At the LAK on r²SCAN geometries level, an O atom (bonded to 2 In, 1 Ga and 1 Zn; 2.79 Å from the defect) at interstitial H (charge -1; as H on metal; nearest metals Zn at 1.6 Å, Zn at 2.0 Å, Zn at 2.6 Å, Ga at 3.1 Å and Ga at 3.2 Å) in amorphous InGaZnO4 of low density (5.53 g/cm³) (remark: such values missed their lab check; a learned potential made the glass; usually not the lowest form at this charge) shows a C_Q(¹⁷O) of 1.74 MHz.